Simulation summary

At the r2SCAN on r2SCAN+rVV10 geometries level, a surface Hf atom (bonded to 6 O, and to C of the adsorbate; 1.3 Å below the adsorbate-free surface's top heavy atom) beside intact adsorbed hexafluorobutadiene on clean m-HfO2(-111) (coverage = 0.76/nm2) (remark: at best metastable, as a reacted form is lower) shows a ground-state partial charge on Hf from Bader analysis of 2.58 e and a Bader charge of Hf with the core hole (hole charge included) of 2.67 e.